Simulation summary

Task: estimate the PBEsol result for Al$_{9}$WTi$_{2}$ (P4/mmm, tetragonal) (-0.8% uniaxial strain along [001]).
Answer: average volume per atom 15.2 Å³/atom